{"compound": "Cr2OSeI2", "space_group": "Pmm2", "method": "PBEsol", "magnetization M [μB/atom]": 1.00}